Relaxed structures from a DFT study of Si on Ga's site at the As core of the Frank partial of vacancy type in GaAs (F-43m)

They can include metastable forms and reference structures, such as a clean host or a free molecule. Learned potentials proposed many of the starting structures, and made any amorphous part.

The defect in the dipole's cell (As308Ga307Si, charge -1), relaxed in r2SCAN:
616
Lattice="21.3215 -21.2769 -1.8854 20.0624 21.2769 1.9412 0 0 16.0337" pbc="T T T"
As 23.985 -11.883 0.048
Ga 26.307 -11.05 0.027
As 26.3 -8.588 0.033
Ga 28.544 -7.611 0.011
As 33.072 -7.426 0.037
Ga 7.863 -6.645 0.042
As 28.512 -5.202 0.024
Ga 24.008 -4.546 0.042
As 7.902 -4.186 0.031
Ga 30.553 -3.874 0.037
Ga 10.268 -3.616 -0.041
Ga 3.348 -2.974 0.027
As 24.096 -2.111 0.04
Ga 29.536 -1.695 0.036
Ga 26.358 -1.224 0.022
As 3.489 -0.492 0.038
As 37.709 -0.349 0.047
As 19.11 -18.341 0.09
Ga 21.501 -17.584 0.091
As 21.597 -15.12 0.07
Ga 23.963 -14.351 0.055
Ga 16.953 -14.1 0.076
As 17.007 -11.634 0.069
Ga 19.355 -10.949 0.063
Ga 12.433 -10.406 0.076
As 19.382 -8.498 0.062
As 12.446 -7.954 0.088
Ga 21.706 -7.757 0.052
Ga 14.812 -7.386 0.059
Ga 35.278 -6.244 0.054
As 21.707 -5.31 0.053
As 14.84 -4.955 0.061
Ga 17.185 -4.324 0.067
As 35.28 -3.721 0.051
Ga 37.64 -2.844 0.055
As 17.233 -1.905 0.09
Ga 19.548 -1.172 0.069
Ga 12.64 -0.58 0.084
Ga 14.937 2.121 0.214
As 12.574 1.772 0.834
Ga 9.49 7.607 1.795
Ga 7.423 3.534 1.927
As 7.416 6.143 1.912
As 14.111 7.678 1.918
As 9.547 10.061 1.88
As 16.316 11.039 1.949
Ga 11.696 11.366 1.918
Ga 27.504 -14.318 2.004
As 27.498 -11.803 2.034
Ga 29.699 -10.612 2.02
As 29.767 -8.147 2.036
Ga 25.158 -7.772 2.04
Ga 31.894 -6.766 2.045
As 25.152 -5.319 2.042
Ga 27.409 -4.384 2.028
As 31.887 -4.257 2.044
As 4.482 -3.868 2.032
Ga 34.055 -2.924 2.049
As 27.721 -1.952 2.031
Ga 22.986 -1.25 2.049
As 7.12 -0.739 2.049
As 34.065 -0.298 2.04
Ga 4.804 0.285 2.026
Ga 38.952 0.456 2.05
Ga 31.872 0.995 2.029
As 22.981 1.177 2.047
Ga 25.289 1.952 2.033
As 4.988 2.788 1.994
As 32.157 3.477 2.021
Ga 34.543 4.033 2.023
As 25.297 4.358 2.024
As 18.53 4.526 2.045
Ga 27.643 4.923 2.02
Ga 20.818 5.301 2.028
As 34.657 6.519 2.011
As 27.726 7.355 2.005
As 20.847 7.74 1.995
Ga 30.105 7.859 2.007
Ga 23.16 8.474 1.997
Ga 16.348 8.595 1.971
As 30.127 10.314 1.998
As 23.188 10.916 1.982
Ga 25.527 11.594 1.988
Ga 18.618 11.869 1.966
As 25.56 14.038 1.976
As 18.638 14.325 1.954
Ga 20.976 15.1 1.965
As 21.039 17.558 1.956
As 22.691 -18.413 2.097
Ga 17.942 -17.489 2.092
As 25.147 -15.161 2.059
As 18.071 -15.01 2.079
Ga 20.437 -14.28 2.075
As 20.489 -11.815 2.066
As 13.552 -11.338 2.07
Ga 22.829 -11.052 2.054
Ga 15.903 -10.714 2.073
As 22.847 -8.591 2.053
As 15.923 -8.263 2.074
As 8.958 -7.578 2.052
Ga 18.271 -7.62 2.067
Ga 11.306 -6.966 2.061
As 18.29 -5.182 2.072
As 11.317 -4.487 2.061
Ga 20.605 -4.454 2.06
Ga 13.722 -4.1 2.063
Ga 6.866 -3.216 2.055
As 20.679 -2.016 2.063
As 13.682 -1.703 2.064
Ga 16.061 -1.067 2.078
As 16.242 1.325 2.091
Ga 18.51 2.096 2.062
Ga 13.983 5.274 2.095
As 11.554 4.774 2.393
As 12.736 1.509 3.361
As 10.872 6.885 3.652
Ga 12.908 8.288 3.9
As 12.9 10.724 3.923
As 15.15 14.258 3.944
As 17.501 17.601 3.948
As 19.965 20.874 3.946
Ga 26.295 -11.053 4.038
As 26.291 -8.588 4.045
As 12.449 -7.94 4.042
Ga 28.518 -7.578 4.031
As 33.077 -7.459 4.043
As 28.497 -5.179 4.04
Ga 24.012 -4.549 4.05
Ga 30.55 -3.871 4.044
As 35.279 -3.73 4.049
Ga 3.346 -2.971 4.027
Ga 29.533 -1.692 4.019
Ga 26.359 -1.229 4.046
As 3.484 -0.489 4.002
Ga 1.156 0.392 3.996
As 30.531 0.502 4.038
Ga 35.359 0.52 4.036
As 26.392 1.151 4.047
Ga 15.021 2.128 4.025
As 8.55 2.591 4.012
As 35.62 3.051 4.031
Ga 3.772 3.635 3.977
As 28.734 4.116 4.043
As 21.908 4.45 4.04
Ga 31.123 4.478 4.037
Ga 24.215 5.189 4.044
Ga 17.416 5.349 4.045
As 31.215 6.934 4.016
Ga 33.579 7.48 4.019
As 24.272 7.617 4.002
As 17.445 7.783 3.992
Ga 26.612 8.27 3.988
Ga 19.738 8.583 4.002
As 26.644 10.701 3.986
As 19.749 11.03 3.977
Ga 29.018 11.243 3.998
Ga 15.137 11.78 3.952
Ga 22.073 11.786 3.984
As 22.112 14.239 3.973
Ga 24.463 14.945 3.982
Ga 17.467 15.132 3.956
Ga 19.869 18.397 3.956
As 19.112 -18.342 4.099
Ga 21.505 -17.587 4.1
As 21.596 -15.122 4.081
Ga 23.96 -14.353 4.066
Ga 16.952 -14.105 4.081
As 23.977 -11.885 4.06
As 17.008 -11.639 4.074
Ga 19.356 -10.95 4.071
Ga 12.44 -10.393 4.058
As 19.383 -8.499 4.069
Ga 21.708 -7.759 4.059
Ga 14.811 -7.362 4.083
Ga 7.863 -6.657 4.064
Ga 35.276 -6.258 4.058
As 21.71 -5.312 4.062
As 14.83 -4.924 4.091
Ga 17.181 -4.318 4.076
As 7.901 -4.195 4.071
Ga 37.637 -2.847 4.062
As 24.096 -2.114 4.055
As 17.23 -1.898 4.066
Ga 19.545 -1.164 4.057
Ga 12.69 -0.771 4.13
As 37.707 -0.351 4.052
Ga 8.23 0.087 4.13
As 19.548 1.267 4.094
Ga 21.849 2.017 4.052
As 15.15 4.522 4.075
Ga 10.266 -3.653 4.169
Ga 11.015 3.121 4.163
As 10.34 -1.235 4.808
Ga 28.608 1.826 4.8
Ga 9.584 7.316 5.783
As 9.612 9.877 5.834
As 7.369 6.133 5.894
As 13.997 7.537 5.941
Ga 11.691 11.318 5.924
Ga 27.516 -14.325 6.044
As 27.503 -11.814 6.035
Ga 29.728 -10.668 5.957
As 29.779 -8.186 6.005
Ga 31.892 -6.775 6.037
Ga 27.406 -4.375 6.048
As 31.888 -4.26 6.046
As 4.467 -3.86 6.039
As 27.738 -1.946 6.046
As 34.124 -0.331 6.047
Ga 4.662 0.326 6.024
Ga 31.931 0.874 6.038
Ga 25.215 1.912 6.041
As 4.96 2.808 5.992
As 32.155 3.412 6.029
Ga 7.392 3.582 5.997
Ga 34.528 4.023 6.033
As 25.337 4.34 6.031
Ga 27.668 5.058 6.026
Ga 20.797 5.289 6.045
As 34.655 6.511 6.025
As 27.713 7.454 6.012
As 20.859 7.731 6.002
Ga 30.109 7.88 6.014
Ga 16.251 8.52 5.983
Ga 23.169 8.475 6.005
As 30.136 10.33 6.006
As 23.19 10.915 5.99
As 16.285 10.984 5.963
Ga 25.534 11.576 5.997
Ga 18.593 11.843 5.976
As 25.563 14.026 5.989
As 18.626 14.305 5.964
Ga 20.967 15.09 5.972
As 21.036 17.552 5.962
As 22.697 -18.41 6.111
Ga 17.941 -17.488 6.099
As 25.153 -15.158 6.073
As 18.07 -15.008 6.088
Ga 20.435 -14.279 6.084
As 20.488 -11.814 6.076
As 13.542 -11.317 6.075
Ga 22.827 -11.05 6.066
Ga 15.903 -10.726 6.077
As 22.847 -8.59 6.064
As 15.925 -8.28 6.075
Ga 25.157 -7.77 6.052
As 8.978 -7.59 6.064
Ga 18.269 -7.624 6.074
Ga 11.36 -7.096 6.075
As 25.152 -5.317 6.054
As 18.285 -5.188 6.077
As 11.408 -4.669 6.081
Ga 20.6 -4.459 6.066
Ga 13.737 -3.999 6.101
Ga 6.835 -3.178 6.06
Ga 34.069 -2.945 6.054
As 20.65 -2.024 6.069
As 13.838 -1.551 6.146
Ga 22.962 -1.261 6.056
Ga 16.188 -1.022 6.089
As 6.918 -0.65 6.079
Ga 38.957 0.454 6.058
As 22.935 1.167 6.053
As 16.034 1.382 6.138
Ga 18.37 2.113 6.083
As 18.495 4.538 6.072
Ga 13.884 5.088 6.066
As 12.083 3.454 6.325
As 10.369 -1.191 7.338
Ga 28.609 1.828 7.273
As 10.721 6.861 7.851
Ga 12.833 8.212 7.939
As 12.879 10.675 7.936
Ga 26.308 -11.053 8.05
Ga 28.544 -7.613 8.025
As 33.07 -7.442 8.048
As 28.512 -5.204 8.039
As 7.913 -4.181 8.046
Ga 30.552 -3.874 8.049
Ga 10.275 -3.622 7.981
Ga 3.353 -2.963 8.044
Ga 29.535 -1.695 8.05
Ga 26.356 -1.224 8.039
Ga 8.317 0.2 7.962
Ga 1.16 0.395 8.032
As 30.531 0.501 8.037
As 26.394 1.155 8.034
As 8.586 2.807 8.039
As 35.62 3.048 8.037
Ga 3.781 3.641 7.999
As 28.735 4.121 8.012
As 21.912 4.448 8.045
Ga 31.125 4.479 8.017
Ga 24.217 5.187 8.018
As 31.215 6.935 8.016
Ga 33.576 7.494 8.022
As 24.272 7.616 8.014
As 17.445 7.78 7.985
Ga 26.612 8.266 8.033
Ga 19.74 8.581 7.994
As 26.642 10.698 8.012
As 19.75 11.029 7.981
Ga 29.016 11.236 8.011
Ga 15.113 11.763 7.958
Ga 22.074 11.787 7.99
As 15.143 14.249 7.952
As 22.111 14.241 7.979
Ga 24.461 14.95 7.985
Ga 17.463 15.129 7.964
As 17.501 17.601 7.955
Ga 19.875 18.4 7.964
As 19.987 20.878 7.956
As 19.11 -18.341 8.105
Ga 21.501 -17.582 8.108
As 21.598 -15.119 8.088
Ga 23.964 -14.349 8.081
Ga 16.954 -14.1 8.092
As 23.984 -11.882 8.068
As 17.008 -11.635 8.085
Ga 19.356 -10.949 8.08
Ga 12.435 -10.407 8.092
As 26.3 -8.591 8.051
As 19.382 -8.498 8.078
As 12.449 -7.953 8.104
Ga 21.706 -7.758 8.069
Ga 14.815 -7.384 8.075
Ga 7.868 -6.649 8.058
Ga 35.274 -6.254 8.067
As 21.707 -5.311 8.07
As 14.841 -4.951 8.078
Ga 24.008 -4.547 8.058
Ga 17.186 -4.32 8.085
As 35.278 -3.728 8.066
Ga 37.636 -2.848 8.07
As 24.095 -2.112 8.056
As 17.231 -1.899 8.109
Ga 19.547 -1.17 8.087
Ga 12.679 -0.58 8.123
As 3.493 -0.478 8.055
As 37.705 -0.352 8.063
Ga 35.358 0.518 8.059
As 19.554 1.261 8.056
Ga 21.853 2.015 8.058
As 15.087 4.532 8.121
Ga 17.369 5.349 8.082
Ga 14.925 2.13 8.242
Ga 10.738 4.338 8.159
As 12.567 1.754 8.925
Ga 9.487 7.568 9.809
As 14.092 7.664 9.945
As 9.543 10.032 9.894
Ga 11.689 11.345 9.928
Ga 29.7 -10.616 10.035
As 29.769 -8.151 10.047
Ga 27.409 -4.385 10.043
As 4.503 -3.845 10.047
Ga 6.892 -3.179 10.05
As 27.722 -1.953 10.046
As 7.167 -0.668 10.039
Ga 4.811 0.305 10.036
Ga 31.872 0.996 10.046
Ga 25.289 1.951 10.049
As 4.974 2.806 10.023
As 32.158 3.477 10.037
Ga 7.388 3.589 10.039
Ga 34.544 4.033 10.038
As 25.298 4.357 10.04
Ga 27.644 4.923 10.036
Ga 20.808 5.301 10.047
As 7.378 6.171 9.956
As 34.658 6.518 10.028
As 27.728 7.354 10.021
As 20.848 7.74 10.009
Ga 30.107 7.856 10.023
Ga 23.161 8.476 10.013
Ga 16.337 8.587 9.983
As 30.131 10.309 10.014
As 23.19 10.919 9.998
As 16.31 11.03 9.967
Ga 25.53 11.598 10.004
Ga 18.615 11.866 9.981
As 25.565 14.044 9.993
As 18.638 14.323 9.971
Ga 20.978 15.102 9.981
As 21.043 17.561 9.973
As 22.686 -18.411 10.115
Ga 17.942 -17.489 10.109
As 25.146 -15.16 10.088
As 18.072 -15.01 10.096
Ga 20.437 -14.28 10.094
Ga 27.502 -14.315 10.076
As 20.489 -11.815 10.084
As 27.497 -11.802 10.061
As 13.553 -11.339 10.086
Ga 22.829 -11.052 10.074
Ga 15.905 -10.715 10.089
As 22.848 -8.591 10.07
As 15.924 -8.264 10.09
Ga 25.159 -7.772 10.057
As 8.963 -7.584 10.065
Ga 18.272 -7.621 10.083
Ga 11.31 -6.969 10.077
Ga 31.893 -6.766 10.053
As 25.152 -5.319 10.059
As 18.291 -5.183 10.088
As 11.32 -4.487 10.083
Ga 20.606 -4.454 10.077
As 31.887 -4.257 10.054
Ga 13.725 -4.105 10.085
Ga 34.054 -2.923 10.062
As 20.679 -2.017 10.08
As 13.69 -1.707 10.099
Ga 22.987 -1.251 10.066
Ga 16.067 -1.063 10.104
As 34.065 -0.298 10.056
Ga 38.948 0.457 10.063
As 22.982 1.177 10.062
As 16.234 1.331 10.117
Ga 18.506 2.098 10.081
As 18.515 4.528 10.07
Ga 13.973 5.269 10.156
As 11.553 4.748 10.581
As 12.719 1.521 11.461
As 10.86 6.899 11.696
Ga 12.908 8.299 11.931
As 12.896 10.732 11.94
Ga 28.519 -7.578 12.044
Ga 3.348 -2.97 12.041
Ga 29.535 -1.693 12.033
As 3.482 -0.488 12.006
Ga 1.155 0.394 12.004
As 35.62 3.051 12.047
Ga 3.764 3.636 12.018
As 31.216 6.933 12.034
Ga 33.58 7.479 12.035
As 24.273 7.617 12.018
As 17.444 7.785 12.004
Ga 26.613 8.269 12.003
Ga 19.739 8.585 12.013
As 26.645 10.701 12.002
As 19.753 11.034 11.991
Ga 29.021 11.238 12.013
Ga 15.136 11.782 11.97
Ga 22.078 11.793 11.999
As 22.122 14.249 11.988
As 15.15 14.26 11.959
Ga 24.476 14.961 11.999
Ga 17.468 15.133 11.972
As 17.5 17.602 11.963
Ga 19.869 18.398 11.971
As 19.961 20.875 11.959
As 19.11 -18.342 12.116
Ga 21.502 -17.588 12.121
As 21.596 -15.123 12.101
Ga 23.96 -14.355 12.094
Ga 16.952 -14.106 12.098
As 23.977 -11.886 12.08
As 17.007 -11.64 12.091
Ga 19.355 -10.951 12.089
Ga 26.294 -11.049 12.062
Ga 12.44 -10.396 12.074
As 26.291 -8.586 12.063
As 19.384 -8.5 12.086
As 12.45 -7.943 12.058
Ga 21.708 -7.759 12.077
Ga 14.812 -7.367 12.1
As 33.076 -7.439 12.056
Ga 7.862 -6.661 12.068
Ga 35.279 -6.246 12.071
As 21.711 -5.312 12.078
As 28.498 -5.179 12.055
As 14.832 -4.93 12.111
Ga 24.013 -4.549 12.066
Ga 17.182 -4.321 12.093
As 7.9 -4.2 12.066
Ga 30.551 -3.871 12.058
As 35.28 -3.722 12.064
Ga 37.639 -2.843 12.077
As 24.098 -2.114 12.071
As 17.232 -1.901 12.087
Ga 19.547 -1.166 12.075
Ga 26.362 -1.23 12.062
As 37.708 -0.348 12.068
As 30.532 0.502 12.055
Ga 35.359 0.521 12.052
As 26.393 1.15 12.063
As 19.551 1.265 12.108
Ga 21.851 2.016 12.066
Ga 15.026 2.131 12.058
As 8.546 2.59 12.073
As 28.735 4.115 12.06
As 21.909 4.45 12.053
As 15.124 4.526 12.138
Ga 31.124 4.477 12.054
Ga 24.216 5.189 12.059
Ga 17.399 5.349 12.075
Ga 10.263 -3.658 12.192
Ga 12.68 -0.785 12.161
Ga 8.237 0.083 12.17
Ga 11.004 3.131 12.353
As 10.333 -1.248 12.842
Ga 28.609 1.826 12.817
Ga 9.582 7.34 13.829
As 7.394 6.102 13.938
As 9.616 9.898 13.854
Ga 11.69 11.345 13.938
Ga 29.727 -10.656 13.975
As 29.778 -8.176 14.022
Ga 4.654 0.306 14.033
As 4.961 2.79 14.015
As 32.155 3.413 14.046
As 25.338 4.339 14.045
Ga 27.669 5.058 14.041
As 34.655 6.51 14.042
As 27.712 7.454 14.028
As 14.021 7.578 13.966
As 20.859 7.732 14.015
Ga 30.109 7.879 14.031
Ga 16.272 8.538 13.999
Ga 23.169 8.476 14.02
As 30.136 10.33 14.023
As 23.189 10.916 14.005
As 16.295 11.001 13.98
Ga 25.533 11.575 14.011
Ga 18.601 11.851 13.99
As 25.562 14.025 14.005
As 18.631 14.313 13.979
Ga 20.971 15.094 13.987
As 21.038 17.555 13.976
As 22.695 -18.412 14.129
Ga 17.94 -17.488 14.118
As 25.163 -15.166 14.091
As 18.068 -15.008 14.106
Ga 20.433 -14.279 14.102
Ga 27.532 -14.331 14.064
As 20.487 -11.814 14.093
As 27.507 -11.815 14.053
As 13.541 -11.317 14.093
Ga 22.826 -11.049 14.084
Ga 15.902 -10.728 14.095
As 22.847 -8.588 14.081
As 15.925 -8.283 14.092
Ga 25.157 -7.767 14.069
As 8.972 -7.587 14.078
Ga 18.269 -7.626 14.091
Ga 11.357 -7.101 14.09
Ga 31.892 -6.767 14.056
As 25.153 -5.314 14.072
As 18.287 -5.19 14.094
As 11.403 -4.679 14.1
Ga 20.601 -4.46 14.083
Ga 27.409 -4.376 14.064
As 31.887 -4.253 14.063
Ga 13.732 -4.008 14.117
As 4.447 -3.883 14.054
Ga 6.812 -3.223 14.056
Ga 34.07 -2.941 14.071
As 20.653 -2.025 14.085
As 27.741 -1.947 14.063
Ga 22.965 -1.261 14.073
Ga 16.181 -1.031 14.107
As 6.874 -0.731 14.051
As 34.126 -0.329 14.065
Ga 38.96 0.455 14.074
Ga 31.932 0.874 14.056
As 22.937 1.166 14.068
Ga 25.216 1.911 14.056
Ga 18.379 2.111 14.098
Ga 7.402 3.527 14.09
Ga 34.528 4.023 14.05
As 18.502 4.537 14.086
Ga 13.847 5.136 14.131
Ga 20.803 5.291 14.057
As 13.831 -1.564 14.167
As 16.049 1.372 14.153
As 11.957 3.632 14.548
Ga 28.609 1.828 15.29
As 10.316 -1.197 15.369
As 10.819 7.048 15.878
Ga 8.163 0.166 15.974
Ga 1.163 0.391 16.049
As 8.671 2.652 16.03
Ga 3.782 3.626 16.018
As 28.734 4.122 16.029
Ga 31.124 4.479 16.035
Ga 24.22 5.187 16.032
As 31.214 6.936 16.034
Ga 33.575 7.494 16.04
As 24.27 7.616 16.03
As 17.453 7.786 16.003
Ga 26.61 8.266 16.049
Ga 12.907 8.357 15.954
Ga 19.744 8.582 16.01
As 26.64 10.697 16.028
As 12.915 10.778 15.951
As 19.749 11.029 15.998
Ga 29.012 11.239 16.026
Ga 15.146 11.819 15.974
Ga 22.072 11.782 16.007
As 22.103 14.233 15.996
As 15.159 14.289 15.968
Ga 24.45 14.934 16.003
Ga 17.477 15.15 15.98
As 17.509 17.615 15.971
Ga 19.881 18.407 15.98
As 19.992 20.882 15.97
As 30.531 0.502 16.055
Ga 35.36 0.519 16.077
As 26.393 1.155 16.052
As 19.56 1.259 16.071
Ga 21.857 2.014 16.073
As 35.619 3.048 16.055
As 21.916 4.448 16.058
As 15.115 4.525 16.122
Si 10.437 4.704 16.126
Ga 17.385 5.355 16.095
